Computed values

1. Zr$_{10}$MnBi$_{5}$ (space group I422): DFT-r2SCAN Zr 4d orbital occupancy per atom 3.2, Zr 4d-band center vs. E$_{F}$ (occupied states) -1.63 eV, Mn 3d orbital occupancy per atom 5.5, Mn 3d-band center vs. E$_{F}$ (occupied states) -2.95 eV, Bi 6s orbital occupancy per atom 1.6, Bi 6s-band center vs. E$_{F}$ (occupied states) -11.85 eV
2. Ti5NbGa3 (space group P63/mcm): DFT-r2SCAN Ti 3d orbital occupancy per atom 2.9, Ti 3d-band center vs. E$_{F}$ (occupied states) -1.38 eV, Nb 4d orbital occupancy per atom 4.3, Nb 4d-band center vs. E$_{F}$ (occupied states) -1.84 eV, Ga 4s orbital occupancy per atom 1.2, Ga 4s-band center vs. E$_{F}$ (occupied states) -6.85 eV